{"formula": "AuCu₃", "sg": "Pmm2, No. 25", "expt.": "AuCu3 (ordered L1_2, Pm-3m): resistivity 2.9 μΩ cm (298 K, phonon part only, residual resistivity subtracted)", "xc": "PBEsol", "electrical resistivity at 300 K [μΩ cm]": 3.5}
{"formula": "SrAu2Si2", "sg": "I4/mmm", "case": "on the lattice of SrCu2Si2", "xc": "r²SCAN", "electrical resistivity at 300 K [μΩ cm]": 8.2}
{"formula": "Ba2TiNbO6", "sg": "Fm-3m", "case": "at 4 GPa", "xc": "r²SCAN", "electrical resistivity at 300 K [μΩ cm]": 16.3}
{"formula": "NbZr₃C₄", "sg": "Pmmm, No. 47", "xc": "PBEsol", "electrical resistivity at 300 K [μΩ cm]": 20.2}